First-principles data

At the r2SCAN level, interstitial F diffusion in rutile germanium(IV) oxide (space group P4₂/mnm, no. 136) (path: the lowest for long-range travel along one line, charge +1) (remark: not checked against measurements) shows a migration energy of 1.63 eV. At the PBEsol level, the Zr vacancy on Al-terminated L12 Al3Zr(110) (ideal cut, lowest-energy termination) (remark: the same calculation in r2SCAN missed its lab check on pure metals' adatoms; a lower path may exist) shows a migration barrier parallel to [001] of 2.71 eV and a diffusion activation energy parallel to [001], including the defect formation energy, for the stoichiometric crystal at 300 °C of 4.17 eV.